compound & case & functional & remark & result \\
\hline
the gas-phase reaction BH3(PH3) → BH3 + PH3 & - & ωB97M(2)//PBE0-D3(BJ) & this method missed its lab check & bond dissociation enthalpy, ΔH_298 95.3 kJ/mol \\
gas-phase reaction CoCl2(py) → CoCl2 + pyridine & py: pyridine & ωB97M-V//PBE0-D3(BJ) & this method missed its lab check & bond dissociation enthalpy, ΔH_298 120.4 kJ/mol; ΔrG (298 K, 1 bar) 78 kJ/mol; ΔrG (500 K, 1 bar) 47 kJ/mol; ΔrG (700 K, 1 bar) 16 kJ/mol \\
gas-phase reaction GeCl3(NH2) → GeCl3 + NH2 & - & ωB97M(2)//PBE0-D3(BJ) & not checked against measurements & bond dissociation enthalpy, ΔH_298 360.3 kJ/mol \\
the gas-phase reaction Al(GeH3)Cl2 → AlCl2 + GeH3 & - & PBE0-D3(BJ) & not checked against measurements & bond dissociation enthalpy, ΔH_298 279.1 kJ/mol; reaction entropy at 298 K and 1 bar 138 J/(mol K) \\
gas-phase reaction BBr3(PH3) → BBr3 + PH3 & - & r²SCAN-D4//PBE0-D3(BJ) & this method missed its lab check & bond dissociation enthalpy, ΔH_298 47.2 kJ/mol \\
gas-phase reaction BiCl3 → BiCl2 + Cl & - & ωB97M(2)//PBE0-D3(BJ) & not checked against measurements & bond dissociation enthalpy, ΔH_298 296.7 kJ/mol \\
gas-phase reaction Co(SiCl3)(CO)4 → Co(SiCl3)(CO)3 + CO & - & r²SCAN-D4//PBE0-D3(BJ) & this method missed its lab check; a ground state's spin is unsure & bond dissociation enthalpy, ΔH_298 168.6 kJ/mol \\
the gas-phase reaction Si(iBu)Cl3 → SiCl3 + iBu & - & ωB97M-V//PBE0-D3(BJ) & - & bond dissociation enthalpy, ΔH_298 387.5 kJ/mol; ΔrG (298 K, 1 bar) 329 kJ/mol; ΔrG (500 K, 1 bar) 288 kJ/mol; ΔrG (700 K, 1 bar) 247 kJ/mol \\
gas-phase reaction SiI → Si + I & - & PBE0-D3(BJ) & - & bond dissociation enthalpy, ΔH_298 305.8 kJ/mol; reaction entropy at 298 K and 1 bar 95 J/(mol K) \\
gas-phase reaction MgCp(SMe) → MgCp + SMe & - & r²SCAN-D4//PBE0-D3(BJ) & not checked against measurements & bond dissociation enthalpy, ΔH_298 301.8 kJ/mol \\
gas-phase reaction GeCl2(OiPr)2 → GeCl(OiPr)2 + Cl & - & ωB97M-V//PBE0-D3(BJ) in PySCF & - & bond dissociation enthalpy, ΔH_298 402.1 kJ/mol \\
the gas-phase reaction Fe(dmae)2 → Fe(dmae) + dmae & dmae: 2-dimethylaminoethoxo & ωB97M(2)//PBE0-D3(BJ) & not checked against measurements; the functionals disagree widely; a ground state's spin is unsure & bond dissociation enthalpy, ΔH_298 462.9 kJ/mol \\